First-principles data

| Formula | Space group | Functional | Result |
|---|---|---|---|
| YZrTaN2 | P4/nmm | DFT-r2SCAN | volumetric mass density 8.93 g cm⁻³; energy relative to the most stable decomposition products 46 meV per atom; cohesive energy 6.99 eV atom⁻¹; DOS(EF) 0.26 per eV per atom |
| Ag3Al2V3O12 | #230 | DFT-r2SCAN | volumetric mass density 5.22 g cm⁻³; energy relative to the most stable decomposition products 35 meV per atom; cohesive energy 5.37 eV atom⁻¹ |
| Ca15Mg6Sb4As2S12 | #12 | r2SCAN+rVV10 | volumetric mass density 3.04 g cm⁻³; energy relative to the most stable decomposition products 116 meV per atom; cohesive energy 4.31 eV atom⁻¹ |
| GaAlSe3 | #36 | r2SCAN+rVV10 | volumetric mass density 4.84 g cm⁻³; energy relative to the most stable decomposition products 15 meV per atom; cohesive energy 3.81 eV atom⁻¹ |